α-cristobalite SiO2(101) with 4.9 single silanols per nm², band of the symmetric C-H stretch of CH3 bonded to N (6 modes per cell) at the reacting site after the step Zn-O-H* + Hf(NMe2)4 → Zn-O-Hf(NMe2)3* + HNMe2 (earlier: ZnMe2 binds at O-H and loses Me as CH4, then H2O replaces the grafted group's Me with OH, releasing CH4), 1.6 nm² cell
functional: r2SCAN+rVV10
remark: such values missed their lab check in r2SCAN+rVV10; the product may have lower forms
harmonic vibrational frequency (intensity-weighted average): 2945 cm^-1
anharmonic frequency (Morse estimate): 2815 cm^-1
harmonic frequency with H replaced by D: 2114 cm^-1

otherwise H-covered Si(001)-2×1, band of the bend of SiH bonded to three Si (2 modes per cell) beside the reacting site before the step H2O(g) → OH* + H* (at the two atoms of one dimer (bare Si and bare Ge)), 2.4 nm² cell
functional: DFT (PBEsol)
harmonic vibrational frequency (intensity-weighted average): 585 cm^-1

hydroxylated monoclinic HfO2(-111), with 2.3 terminal OH and 2.3 bridging OH per nm², band of the bend of OH bonded to two Hf (the 2nd highest in wavenumber of 6 such; one mode per cell) at the reacting site after the step O-H* + TaCl5 → O-TaCl4* + HCl, 1.3 nm² cell
functional: rev-vdW-DF2
remark: such values missed their lab check in r2SCAN+rVV10; the product may have lower forms
harmonic frequency: 1018 cm^-1

clean Mo(110), band of the antisymmetric Mo-B stretch of B bonded to four Mo (mixed with the antisymmetric stretch of H bonded to B and Mo; one mode per cell) at the reacting site after the step BH3 → BH2* + H*, in-plane cell area of 1.1 nm²
functional: r2SCAN+rVV10
remark: such values missed their lab check in r2SCAN+rVV10; the product may have lower forms
harmonic frequency: 403 cm^-1
harmonic frequency with H replaced by D: 330 cm^-1

clean Ru(0001), band of the N-C stretch of CH2 bonded to N and Ru (mixed with the N-C stretch of CH3 bonded to N; one mode per cell) at the reacting site after the step NMe2* → MeN=CH2* + H* (earlier: NMe2 is adsorbed alone), in-plane cell area of 1.0 nm²
functional: r2SCAN+rVV10
remark: such values missed their lab check in r2SCAN+rVV10; the product may have lower forms
harmonic frequency: 928 cm^-1

β-Si3N4(0001) with 6.0 NH2 and 6.0 NH per nm², band of the N-H stretch of NH bonded to two Si (one mode per cell) at the reacting site before the step N-HfCl(NH2)2* + NH3 → N-Hf(NH2)3* + HCl (earlier: HfCl4 binds at N-H and loses Cl as HCl, then NH3 replaces the grafted group's Cl with NH2, releasing HCl (twice)), 1.5 nm² cell
functional: rev-vdW-DF2
remark: such values missed their lab check in r2SCAN+rVV10
harmonic frequency: 3331 cm^-1

zinc-blende AsGa (F-43m, No. 216), As on the Ga site neighboring a H interstitial, charge +1, C3v symmetry, local vibrational mode: the highest of 2, mainly a stretch of As-H
functional: DFT (r2SCAN)
harmonic vibrational frequency: 2106 cm^-1
ω_harm (64-site cell, 1 k-point): 2083 cm^-1
harmonic LVM frequency ω after D-for-H substitution at the defect: 1498 cm^-1

hydroxylated α-Al2O3(0001) surface with 15.3 bridging OH groups per nm², band of the antisymmetric C-H stretch of CH3 bonded to C (mixed with the antisymmetric C-H stretch of CH2 bonded to C and Zn; 2 modes per cell) at the reacting site after the step O-SiMe3* + ZnEt2 → O-ZnEt* + SiMe3Et (earlier: SiMe3(NMe2) binds at O-H and loses NMe2 as HNMe2), in-plane cell area of 1.4 nm²
functional: rev-vdW-DF2
remark: such values missed their lab check in r2SCAN+rVV10; the product may have lower forms
harmonic vibrational frequency (intensity-weighted average): 2953 cm^-1

zinc-blende InP (F-43m, No. 216), P self-interstitial, charge -1, C2 symmetry, local vibrational mode: the 3rd highest of 4 found about its light atoms, in a phonon gap
functional: RPBE at r2SCAN's lattice
remark: its lab check passed, but had no case like this; may depend on the cell's size and k-points
harmonic vibrational frequency: 261 cm^-1

amorphous InGaZnO4 with a surface OH density of 6.9 nm⁻², band of the bend of OH bonded to Ga (the lower in wavenumber of 2 such; one mode per cell) at the reacting site after the step O-H* + AlMe3 → O-AlMe2* + CH4, in-plane cell area of 1.2 nm²
functional: DFT (PBEsol)
remark: such values missed their lab check in r2SCAN+rVV10; one small patch, and a learned potential made the glass; the product may have lower forms
harmonic frequency: 848 cm^-1